First-principles data

Within r²SCAN, wurtzite zinc sulfide (P6$_3$mc, #186) is found to have an energy to dissolve one formula unit of the magnesium compound in the host of 150 meV per formula unit, an energy to dissolve one formula unit of the host in the rock-salt magnesium compound of 710 meV per formula unit and an energy of the random half-and-half alloy on the host's lattice, above the two compounds of 49 meV per formula unit.